Simulation summary

Within r²SCAN, an O_i center in ZrN (zirconium mononitride) [Fm-3m] (most stable position, O coordination: 4 Zr + 4 N) is found to have a lowest of the three local vibrational mode energies of O (host atoms fixed) of 81 meV, an O LVM energy (middle of 3 modes, fixed host) of 81 meV and a highest O vibrational frequency ħω in the rigid-lattice approximation of 81 meV.